Relaxed structures from a DFT study of these cases:
- a Si dangling bond (backed by three C) with B in place of the Si near the interface of Al2O3 on 4H-SiC(0001)
- a Si dangling bond (backed by three C) near the interface of Al2O3 on 4H-SiC(0001)

They can include metastable forms and reference structures, such as a clean host or a free molecule. Learned potentials proposed many of the starting structures, and made any amorphous part.

A periodic cell (Al50BC75H3O81Si74), relaxed in HSE06:
284
Lattice="11.0974 0 0 -0.4268 11.0892 0 0.2194 0.2714 24.2736" pbc="T T T"
C 8.165 0.791 0.126
C 10.313 3.077 0.227
C 7.301 3.741 0.218
C 4.271 4.433 0.184
C 6.473 6.651 0.231
C 0.424 8.202 0.211
C 5.574 9.621 0.189
C 0.044 0.085 0.291
C 5.163 1.513 0.325
C 3.418 7.512 0.285
C 8.666 8.906 0.257
C 2.576 10.474 0.276
C 2.204 2.332 0.374
C 1.279 5.23 0.368
C 9.448 5.974 0.432
Si 6.473 0.26 0.812
Si 8.594 2.515 0.797
Si 4.727 6.187 0.776
Si 6.882 8.396 0.8
Si 0.448 1.835 0.886
Si 5.596 3.266 0.853
Si 7.719 5.444 0.91
Si 1.691 7.01 0.872
Si 3.908 9.206 0.912
Si 0.862 9.893 0.887
Si 8.988 10.675 0.86
Si 3.479 1.067 0.99
Si 2.624 4.051 1.005
Si 9.902 7.695 0.994
Si 10.694 4.736 1.057
C 6.458 0.295 2.732
C 8.589 2.52 2.728
C 4.725 6.223 2.713
C 6.895 8.436 2.72
C 3.463 1.057 2.833
C 0.481 1.801 2.78
C 5.592 3.268 2.757
C 7.721 5.469 2.795
C 1.739 6.965 2.78
C 9.871 7.704 2.849
C 3.879 9.204 2.786
C 0.903 9.922 2.779
C 9.011 10.664 2.758
C 2.607 4.024 2.851
C 10.707 4.74 2.887
Si 1.746 0.555 3.418
Si 9.857 1.3 3.393
Si 6.882 2.027 3.37
Si 3.902 2.789 3.44
Si 8.986 4.233 3.435
Si 6.007 4.995 3.394
Si 3.036 5.758 3.422
Si 8.149 7.203 3.412
Si 5.175 7.947 3.365
Si 2.175 8.69 3.417
Si 10.289 9.44 3.422
Si 7.306 10.161 3.383
Si 4.333 10.91 3.42
Si 0.9 3.511 3.46
Si 0.05 6.477 3.466
C 1.752 0.556 5.303
C 9.859 1.302 5.291
C 6.875 2.033 5.28
C 3.893 2.781 5.322
C 0.904 3.513 5.332
C 8.998 4.246 5.321
C 6.011 4.999 5.291
C 3.034 5.744 5.316
C 0.049 6.473 5.341
C 8.149 7.212 5.303
C 5.168 7.951 5.276
C 2.178 8.691 5.311
C 10.29 9.441 5.309
C 7.302 10.165 5.285
C 4.317 10.911 5.307
Si 6.451 0.308 5.918
Si 3.458 1.053 5.93
Si 0.471 1.786 5.92
Si 8.574 2.524 5.93
Si 5.606 3.273 5.925
Si 2.611 4.013 5.944
Si 10.712 4.742 5.947
Si 7.72 5.488 5.927
Si 4.742 6.232 5.93
Si 9.858 7.712 5.932
Si 6.87 8.444 5.923
Si 3.89 9.182 5.927
Si 0.899 9.924 5.937
Si 9.006 10.668 5.923
Si 1.755 6.968 5.952
C 6.438 0.307 7.803
C 3.453 1.056 7.815
C 0.475 1.786 7.788
C 8.573 2.527 7.821
C 5.61 3.278 7.811
C 2.609 4.008 7.832
C 10.714 4.741 7.831
C 7.731 5.495 7.806
C 4.743 6.231 7.819
C 1.753 6.963 7.835
C 9.861 7.715 7.807
C 6.868 8.447 7.811
C 3.885 9.185 7.821
C 0.9 9.922 7.825
C 9.006 10.672 7.813
Si 8.133 0.799 8.443
Si 5.166 1.551 8.429
Si 2.169 2.281 8.449
Si 10.29 3.002 8.434
Si 4.322 4.5 8.447
Si 9.436 5.994 8.446
Si 8.577 8.943 8.442
Si 10.722 11.163 8.44
Si 7.314 3.786 8.46
Si 1.325 5.237 8.466
Si 6.455 6.718 8.457
Si 3.461 7.46 8.459
Si 0.467 8.195 8.458
Si 5.592 9.673 8.463
Si 2.606 10.423 8.457
C 8.101 0.79 10.333
C 5.137 1.566 10.298
C 10.374 2.896 10.334
C 4.309 4.475 10.339
C 9.465 5.993 10.312
C 6.462 6.712 10.339
C 0.474 8.21 10.349
C 8.59 8.964 10.316
C 11.184 0.197 10.354
C 2.038 2.25 10.39
C 7.347 3.795 10.374
C 1.325 5.23 10.367
C 3.452 7.456 10.354
C 5.582 9.668 10.368
C 2.607 10.434 10.356
B 0.461 1.784 10.501
Si 8.599 2.489 10.891
Si 5.627 3.269 10.918
Si 2.578 3.985 10.947
Si 10.705 4.694 10.93
Si 4.752 6.22 10.942
Si 9.018 10.706 10.895
Si 6.383 0.313 10.976
Si 3.425 1.081 10.956
Si 7.788 5.551 11.032
Si 1.744 6.95 10.967
Si 9.861 7.729 10.957
Si 6.88 8.44 10.997
Si 3.874 9.179 10.957
Si 0.898 9.951 10.957
H 4.724 6.194 12.433
O 10.549 4.664 12.508
O 9.086 10.735 12.53
O 6.175 0.381 12.612
O 3.616 1.173 12.631
O 8.449 2.436 12.554
O 5.622 3.194 12.59
O 2.777 4.015 12.627
O 1.831 6.897 12.627
O 9.751 7.899 12.611
O 6.915 8.306 12.593
O 3.754 9.277 12.608
O 0.886 9.714 12.599
O 7.975 5.736 12.655
Al 4.034 2.908 13.541
Al 8.111 7.426 13.542
Al 4.24 10.854 13.478
Al 9.385 4.031 13.649
Al 9.569 1.011 13.747
Al 6.911 2.333 13.726
Al 2.022 8.494 13.664
Al 10.166 9.426 13.68
Al 2.567 5.411 13.93
O 10.409 2.558 14.031
O 10.47 11.095 14.418
O 7.97 1.014 14.599
O 5.133 1.932 14.622
O 7.763 3.738 14.574
O 8.698 8.903 14.61
O 2.726 10.13 14.601
O 3.947 4.384 14.722
O 2.885 7.071 14.719
O 0.489 8.78 14.769
O 2.028 1.63 14.896
O 1.286 4.523 14.95
Al 1.083 11.008 14.873
Al 0.725 2.77 15.04
O 9.796 5.135 15.056
O 5.147 10.473 15.14
O 7.674 6.799 15.233
Al 7.99 5.112 15.702
Al 6.688 11.176 15.778
Al 0.162 5.455 15.974
Al 3.821 9.61 16.065
Al 4.74 1.362 16.235
Al 8.16 8.373 16.213
Al 4.448 4.378 16.41
Al 2.841 7.153 16.476
O 10.94 2.379 16.608
O 0.971 6.877 16.602
Al 0.378 8.608 16.597
O 0.579 10.658 16.626
O 6.232 4.359 16.75
O 4.529 8.003 16.821
O 2.308 8.87 16.847
O 6.4 1.376 16.886
O 7.368 10.007 16.894
O 3.471 11.111 17.03
O 4.05 2.76 17.128
O 9.711 8.452 17.148
O 8.897 5.062 17.314
O 3.256 5.524 17.258
Al 0.231 0.94 17.554
O 0.363 4.684 17.631
Al 6.849 2.939 17.692
Al 10.041 3.562 17.74
O 7.292 7.443 17.705
Al 1.918 10.431 17.856
O 8.531 2.624 18.086
Al 5.631 7.779 18.198
O 1.841 1.09 18.374
Al 1.889 5.155 18.414
Al 8.638 6.47 18.355
O 9.655 11.221 18.535
Al 3.278 2.099 18.57
O 0.581 9.053 18.629
Al 7.128 10.307 18.679
O 5.548 9.477 18.889
Al 9.898 9.06 18.972
O 10.639 2.607 19.222
O 2.381 3.543 19.204
O 2.699 9.983 19.347
Al 9.15 1.454 19.393
O 6.162 3.457 19.359
O 9.814 7.233 19.418
O 7.373 0.807 19.544
O 4.599 1.181 19.484
O 5.36 6.458 19.513
O 8.195 9.302 19.614
O 1.698 6.421 19.68
Al 4.308 10.46 19.675
O 8.129 5.508 19.763
Al 1.78 8.415 19.843
Al 6.473 5.113 19.946
Al 1.011 2.831 20.115
Al 5.914 2.05 20.457
O 3.371 8.117 20.623
Al 9.425 6.289 20.923
O 10.206 9.694 20.971
O 1.515 1.364 21.052
Al 4.428 6.884 21.059
O 9.613 1.155 21.199
O 0.678 4.171 21.197
Al 1.504 5.805 21.426
Al 8.513 9.186 21.414
O 4.506 10.317 21.44
Al 11.15 0.26 21.5
O 1.367 9.088 21.527
O 4.419 2.552 21.614
O 3.423 5.466 21.609
O 11.021 6.841 21.73
O 8.277 7.397 21.712
O 7.202 2.338 21.791
O 6.445 5.145 21.783
O 5.724 7.87 21.86
O 9.244 4.694 22.018
Al 3.024 9.325 22.05
O 7.261 10.356 21.972
Al 2.983 1.441 22.136
Al 8.255 0.94 22.381
Al 7.655 3.956 22.524
Al -0.015 8.526 22.529
Al 5.745 9.59 22.497
Al 3.94 4.063 22.627
Al 6.883 6.783 22.576
Al 10.838 4.217 22.741
O 2.756 10.962 23.05
O 3.533 8.061 23.149
O 9.349 9.138 23.134
O 0.373 0.345 23.152
O 2.609 2.814 23.193
O 1.224 5.264 23.228
H 5.358 1.78 23.505
H 9.717 6.293 23.618
